DFT results

## NiPtHf2Si2 (R3m), (11-20) facet, 4.2-Å-thick slab
LDA results
conduction band minimum below the vacuum level: 4.06 eV

## Al3CuAuNiZr3 (P3), neutral aluminum vacancy (V_Al), 27 atoms per supercell
r²SCAN results
density of electronic states g(E) within roughly 0.4 eV on either side of the Fermi level: 0.570 states/eV per atom

## Hf2Ge (I4/mcm)
OFR2 results
density of electronic states g(E) within roughly 0.2 eV on either side of the Fermi level: 0.402 states/eV per atom

## Ga2SnO4 (Ama2), neutral interstitial helium (He_i), 42 atoms per supercell, pure elements as reference
HSE06 results
formation energy E_f: 0.34 eV

## Cs2AsP2 (C2/m)
HSE06 results
cell volume per atom: 38.2 Å^3/atom

## CdCa4O5 (C2/m)
MS0 results
remark: doubtful: it includes the strain energy of another functional's geometry
heat of formation: -2.73 eV per atom

## HfCu2S2Se (C2/m)
r²SCAN results
heat of formation: -0.98 eV per atom

## AuY2Si2 (P4/mbm), (100) facet, 13.6-Å-thick slab
HSE06 results
calculated energy band gap: 0.00 eV